First-principles data

crystal	space group	theory	ΔE_f [eV/atom]
Be1 Se1 Te1 Zn1	P3m1, trigonal	DFT (r2SCAN)	-0.62
Al2B3N3P2	I-4m2	DFT-PBEsol	-0.47
Br2 La2 Sn1	R3̄m, rhombohedral	RPA@r²SCAN	-1.60
Al2 Ru1	Pnma, orthorhombic	PET-OMat-S (machine-learned potential)	-0.61
Co2 Ge3 Hf2 Si1	Amm2, orthorhombic	r²SCAN+rVV10	-0.35
ordered HfIn₀.₈Al₀.₂	P4/mmm, tetragonal	DFT (r2SCAN)	-0.28
K4Au2PBi	Amm2	PET-OMAD-S (machine-learned potential)	-0.42
Co2 Fe2 Ni5 Pt4	Cm, monoclinic	PET-OMat-S (machine-learned potential)	-0.09
Cu1 Hf1 In1 Ir1	F4̄3m, cubic	PET-OMat-S (machine-learned potential)	-0.42
Al1 Ir4 Ti5	P4/mmm, tetragonal	DFT (r2SCAN)	-0.79
C1 Ge6 Si5	Pm, monoclinic	hybrid DFT (HSE06)	0.20
Ge6 S1 Se3 Te2	P3m1, trigonal	DFT-PBEsol	-0.20